compound & system & functional & remark & energy of the F–vacancy complex on Rh sites above the most stable F configuration there [eV] \\
\hline
F diffusion along the coincidence interface of Rh(111) with bcc Ta(110) & matched at 6:5 surface cells, rotated by 19.5°, Ta strained by -0.4% and -2.4% & DFT-r2SCAN & this method missed its lab check; an idealized interface; metastable, as the host can rebuild around the defect & 0.58 \\